cubic ZrN [Fm-3m], Ar interstitial (Arᵢ), most stable site, Ar takes a site of N and pushes that atom out, Ar next to 4 N and 6 Zr, host N displaced off the lattice sites by r²SCAN => Bader charge on Ar -0.29 e, Ar Bader volume 14.2 Å³
clean Co(0001), Cl atom (in AlCl2; bonded to Al) of the adsorbed product of the step AlCl3 → AlCl2* + Cl*, adsorption density 1.19 nm⁻² by r²SCAN ΔSCF on r²SCAN+rVV10 geometries (remark: its lab check passed, but had no case like this; the product may have lower forms) => Cl 2p3/2 core-level binding energy relative to E_F (calibrated against one experimental peak) 198.97 eV
InGaZnO₄ (amorphous, 6.9 surface OH per nm²), C atom (in a molecule with no bond to the surface; bonded to H, N and 2 C; one of 2 alike) of intact adsorbed SiH3(NiPr2), adsorption density 0.86 nm⁻² by r²SCAN ΔSCF on r²SCAN+rVV10 geometries (remark: not checked against measurements; one small patch, and a learned potential made the glass; the surface is metastable, as it has a lower form) => core-level C 1s binding-energy shift (relative to C bonded to H, N and 2 C in gaseous SiH3(NiPr2)) -0.72 eV, initial-state part of the C 1s shift (relative to C bonded to H, N and 2 C in gaseous SiH3(NiPr2)) 0.32 eV, final-state (screening) part of the C 1s shift (relative to C bonded to H, N and 2 C in gaseous SiH3(NiPr2)) -1.04 eV
saddle point for P migration into the Si/Ti-terminated (210) surface of TiSi, axes b < c < a, 1.0 P atoms/nm², between its most stable site up to 2.15 Å deep and that 2.15 to 4.3 Å deep by rev-vdW-DF2 (remark: the saddle leads to a state with a displaced host atom) => height h of P above the top atoms of the bare surface -3.69 angstrom, P–Ti NN distance 2.23 angstrom, P–Si NN distance 2.39 angstrom, P Bader charge -1.27 e
Si(100)-(2×1):Cl with one Cl per dimer atom, etch step (*Si)2(*SiCl)Si• + Cl2(g) → (*Si)2(*SiCl)SiCl + Cl(g) (the dangling bond taking Cl from Cl2), lateral cell size: 1.18 nm² by r²SCAN+rVV10 (remark: this method missed its lab check on barriers; a higher saddle may lie on the way; semilocal DFT tends to lower or remove radicals' barriers) => barrier height ΔE‡ above the adsorbed pre-reaction complex 0.18 eV
bare Pt(111), ordered monolayer of the thiol C11H25NS (R-SH → RS* + ½ H2, R = 11-aminoundecyl), 5 molecules per nm², 1 per cell by r²SCAN+rVV10 on rev-vdW-DF2 geometries (remark: not checked against measurements) => ΔE_rxn per molecule (vs uncoated surface + gas, negative if favourable) -2.54 eV, work function of the bare surface 5.84 eV
otherwise clean InSb(110) surface, reaction Cl* + H* → HCl(g) (recombinative desorption) at two bonded surface atoms (In-Cl and Sb-H), 1.80 nm² simulation cell by ωB97M-V//r²SCAN+rVV10 (remark: not checked against measurements) => reaction energy to the separated products 1.05 eV, reaction energy to the adsorbed products, before desorption 0.63 eV, energy required to desorb the gaseous product 0.42 eV
polar Pca2_1 Hf₀.₅Zr₀.₅O₂(001) slab between the (0001) faces of two zirconium electrodes shorted together, 8 cation planes thick, ordered alloy, hcp Zr strained to fit the film, abrupt single-domain model, polarization counted from cubic fluorite, polarized from bottom to top, with one O moved from the film's outermost layer into the electrode at the bottom interface, one per 79 Å², neutral cell by r²SCAN+rVV10 (remark: not checked against measurements; the electrode is strained by up to 6.6%; an electrode reconstructed) => relaxed vacancy–Zr nearest-neighbor distance 2.01 angstrom, relaxed vacancy–O nearest-neighbor distance 2.70 angstrom, relaxed vacancy–Hf nearest-neighbor distance 2.70 angstrom, optimized distance between the moved O and the nearest Zr atom 2.16 angstrom
hexagonal Ta₅N₆ [P6₃/mcm], Mn-for-N substitution (MnN) by optB86b-vdW on r²SCAN geometries (remark: a structure wasn't relaxed in its final electronic state) => μ(Mn) 0.32 μB
bimolecular gas-phase exchange SiH₃I + AlH₃ → SiH₄ + AlH₂I by transition-state theory with Eckart tunneling on CCSD(T)//ωB97X-D3(BJ) (remark: not checked against measurements; its basis overbinds saddles with such heavy atoms, so the barrier is probably too low) => log10 of the high-pressure-limit rate constant (cm³ molecule⁻¹ s⁻¹) at 100 °C -14.5, log10 of the high-pressure-limit rate constant (cm³ molecule⁻¹ s⁻¹) at 200 °C -14.0, log10 of the high-pressure-limit rate constant (cm³ molecule⁻¹ s⁻¹) at 300 °C -13.7, log10 of the high-pressure-limit rate constant (cm³ molecule⁻¹ s⁻¹) at 400 °C -13.5
third intermediate in the aqueous cleavage of the Si-Si bond of SiH(NH2)2-SiH3 (a cluster model of silicon-rich nitride) by water, 3 further explicit waters, in pure water, associative path; at this point: adduct by ωB97M-V/SMD//B3LYP-D4 => Wiberg index of the scissile Si–Si bond to the leaving group 0.81, IAO partial charge of the central Si 1.22 e, IAO charge on the leaving Si 0.18 e
Ge dangling bond (backed by two Si and one Ge) with N in place of the Ge near the interface of SiO2 on relaxed Si0.75Ge0.25(001), in the Si₀.₇₅Ge₀.₂₅, 0.9 Å away from interface 1 by HSE (remark: one site in one model; one charge is only metastable; this method missed its lab check) => Fermi level position above the Si₀.₇₅Ge₀.₂₅ VBM where the stable charge state changes between 0 and -1 1.39 eV, Fermi level position above the Si₀.₇₅Ge₀.₂₅ VBM where the stable charge state changes between 0 and -2 1.34 eV, Fermi level position above the Si₀.₇₅Ge₀.₂₅ VBM where the stable charge state changes between -1 and -2 1.29 eV
amorphous indium zinc oxide with an atomic In:Zn ratio of 1:1, O atom (neighbours Zn at 1.88 Å (which has 4 O), In at 2.03 Å (5 O), In at 2.16 Å (5 O); 3.18 Å from the defect) at an O vacancy with one H 3.4 Å away (charge -1; as H on metal; the missing O was bonded to 3 In and 1 Zn; the metals nearest to the vacant site are Zn at 1.6 Å, In at 1.9 Å, In at 1.9 Å, In at 2.8 Å and In at 3.4 Å) by r²SCAN ΔSCF (remark: not checked against measurements; a learned potential made the glass; it may ionize in a larger cell; metals trap two of the electrons, and in HSE06 such forms are almost never as stable as charge +1; without the cell's charged background, about 0.2 eV higher per unit of positive charge) => O 1s binding energy relative to the average for oxygen in the defect-free film -0.41 eV
clean Cu(111), P atom (bonded to 3 F, and to Cu of the surface) of intact adsorbed PF3, adsorption density 1.14 nm⁻² by PBEsol ΔSCF on r²SCAN+rVV10 geometries (remark: not checked against measurements) => XPS chemical shift of P 2p3/2 vs. P bonded to 3 F in PF₃(g) (adsorbate-free surface work function added) -2.96 eV
zircon-type ZrSiO₄, Ge-for-Zr substitution (GeZr) by r²SCAN => number of singly occupied orbitals in the +2 charge state 0.0, number of singly occupied orbitals in the +1 charge state 1, number of singly occupied orbitals in the 0 charge state 0.0, number of singly occupied orbitals in the -2 charge state 0.0
NH₂- and NH-bearing amorphous Si₃N₄ in reconstructed form, with HF added at 1.7 per nm², recoil ejection of Si(NH2)2 from the surface, whole Si(NH₂)₂ group kicked along the outward surface normal, 2 Si–N bonds to the surface, group's Si atom 1.98 Å below the topmost atom, 1.16 nm² cell, 0 K by r²SCAN+rVV10 on r²SCAN geometries (remark: not checked against measurements; a learned potential made the glass) => E_removal (neutral Si(NH₂)₂ to infinite separation, unrelaxed) 9.19 eV
F-terminated wurtzite ZnO(10-10) with 11.9 F/nm², ligand transfer F* + ZrCl4 → Cl* + ZrFCl3, which hands Cl to a top Zn atom (originally bonded to 4 F and 1 O), in-plane supercell area: 1.34 nm2 by HSE06-D3(BJ)//r²SCAN+rVV10 (remark: not checked against measurements; the surface is metastable, as it has a lower form) => energy of reaction between the separated reactants and the separated products -0.82 eV, E(adsorbed products) − E(separated reactants) -2.36 eV, E_des(product) 1.53 eV
LaF₃(0001) surface, ligand transfer F* + Zn(CH3)2 → CH3* + ZnF(CH3), which hands CH3 to a top La atom (originally bonded to 9 F), in-plane supercell area: 1.33 nm2 by rev-vdW-DF2//r²SCAN+rVV10 (remark: not checked against measurements) => ΔE_ads before reaction (negative if bound) -0.46 eV, E(adsorbed products) − E(separated reactants) 1.17 eV
hydroxylated rutile SnO2(110), with 4.7 terminal OH and 4.7 bridging OH per nm², ordered monolayer of the aminosilane C10H17NSi (O-H* + R-SiMe2(NMe2) → O-SiMe2R* + HNMe2, R = phenyl), 2.33 molecules per square nanometre, with 1 in the computational cell by rev-vdW-DF2 (remark: this kind of calculation missed its lab check; sensitive to the slab's thickness; such changes were mostly too negative) => coating-induced vacuum level shift without band bending -0.31 eV
interstitial O in amorphous Ga-Zn oxide (Ga:Zn = 5:1), at a site where it rests at charge 0 as a peroxide ion, with O bonded to Ga at 1.89 Å, and O bonded to Ga at 1.93 Å, Ga at 1.96 Å by DD-PBE0 (remark: a learned potential made the glass; not checked against measurements, and a related check on crystals missed; a single hole may be bound too weakly; one site in one model; a lower form of another sort isn't counted) => defect correlation energy U_eff -1.29 eV
W(110)-(2×1)-O (θ = 1/2, 3-fold hollow sites), surface W atom (bonded to 2 O and 10 W, and to In of the adsorbate; 1.2 Å below the adsorbate-free surface's top heavy atom) beside the adsorbed product of the step InMe3 → InMe2* + Me*, adsorption density 0.88 nm⁻² by PBEsol ΔSCF on r²SCAN+rVV10 geometries (remark: its lab check passed, but had no case like this; the product may have lower forms) => W 4f7/2 core-level binding energy relative to E_F (calibrated against one experimental peak) 31.67 eV, tungsten 4f7/2 core-electron binding energy shift (ΔCEBE) from the same level in the substrate 0.28 eV
amorphous In-Ga-Zn oxide (In:Ga:Zn = 2:1:3), 90 O atoms, defect-free, quenched sample 3 by HSE06 on r²SCAN geometries (remark: such values missed their lab check; a learned potential made the glass) => mean abs(C_Q) of O-17 over all sites 3.27 MHz, average absolute ¹⁷O NQCC (C_Q) across the 32 sites bonded to 3 metal cations 4.64 MHz, average absolute ¹⁷O NQCC (C_Q) across the 57 sites bonded to 4 metal cations 2.53 MHz
clean Al(111), O atom (bonded to 3 Al of the surface) of reacted CO2 (split into O (on Al) and CO (on Al)), adsorption density 0.91 nm⁻² by PBEsol ΔSCF on r²SCAN+rVV10 geometries (remark: its lab check passed, but had no case like this; other products may be lower) => O 1s core-level binding energy relative to E_F (calibrated against one experimental peak) 531.03 eV
MgZnSe2 [P-4m2], Br on Se's site, an ordered alloy, with the pure elements as reservoirs by HSE (remark: not checked against measurements) => formation energy (E_F = E_g/2) 0.02 eV, energetically most favorable charge state, Fermi level halfway between VBM and CBM 1 e, formation energy at the VBM for charge state +1 -1.45 eV
diffusion of the Si self-interstitial along the (112)[1-10] symmetric tilt grain boundary in C11b MoSi2 by r²SCAN (remark: not checked against measurements) => segregation energy relative to the same defect in bulk MoSi₂ (negative = favourable) -3.84 eV
Ga(OH)₂(H₂O)-AsH₂ + Cl₂ reaction in water (Ga–As bond oxidation, cluster model of GaAs), reactants plus 3 explicit H2O, etchant conc. 1 M, multistep oxidative route by PBE0-D3(BJ)/SMD//B3LYP-D4 (remark: this method missed its lab check; no saddle was found, so a constrained structure stands in for it; in ωB97M-V/SMD it lies below a neighboring minimum, so is no barrier from that side; includes the metal's uptake of water; the metal may hold too few waters) => free energy of TS1 with respect to the isolated reactants, As-Cl bond formation plus Cl-Cl rupture, 25 °C 4.6 kJ mol⁻¹
O vacancy near the interface in Hf₀.₅Zr₀.₅O₂/SiO₂/Si(001), 2.7 Å into the amorphous SiO2 from interface 2, the first interface of SiO2 with Hf0.5Zr0.5O2, at a site bonded to 2 Si by TASK (remark: one site in one model; shallow levels aren't counted) => stable defect charge state q from VBM to CBM of Si 0.00 e
CoCp(CO)2 adsorbed on Si-terminated CoSi2(111) precovered with 8.1 Cl per nm², periodic surface cell of 1.49 square nanometres by rev-vdW-DF2 (remark: this method missed its lab check on clean surfaces; the surface itself rearranges; it binds differently on the clean surface) => weakening of adsorption relative to the clean surface (positive if weaker) 0.85 eV
ALD surface step SiH₄* + Cl* → SiH₃* + HCl* on Ru(0001) with 5.9 nm⁻² of preadsorbed Cl, periodic surface cell of 1.02 square nanometres by r²SCAN+rVV10//rev-vdW-DF2 (remark: the same calculation in rev-vdW-DF2 missed its lab check on clean surfaces' barriers) => reverse barrier height, E_b,rev, from products at infinite separation on the surface 1.07 eV
Ga₂O₃ in the amorphous phase, O atom (bonded to 4 Ga; 3.97 Å from the defect) at interstitial H (charge +1; as a hydroxyl; nearest metals Ga at 2.4 Å, Ga at 2.5 Å, Ga at 2.5 Å, Ga at 2.6 Å and Ga at 3.0 Å) by LAK on r²SCAN geometries (remark: such values missed their lab check; a learned potential made the glass) => ¹⁷O quadrupolar coupling constant C_Q 2.09 MHz
initially bare InP(110), after adsorbing 5.4 Cl per nm², 1.47 nm² cell by r²SCAN+rVV10 (remark: a rebuilt layer, which a real surface needn't reach; from a provisional projection) => Cl-In ICOHP (avg.), added Cl attached to 2 In -3.55 eV, average Cl–In ICOBI of added Cl atoms coordinated to 2 In 0.52
the reaction SiI2* → SiI* + I* on Si-terminated TaSi2(10-12) precovered with 15.7 Si per nm², 1.53 nm² cell by rev-vdW-DF2 (remark: this method missed its lab check on clean surfaces' barriers; the surface itself rearranges; the layer rearranges into a lower form than its reference; the barrier may be too high, as the path starts above the reactants' lowest state; counts from the reactant's rearranged layer; the top may be too high, as its layer is in a higher form than the reactant's; the layer is metastable) => E_a from the adsorbed reactant 0.39 eV, reverse barrier height, E_b,rev, from products at infinite separation on the surface 0.67 eV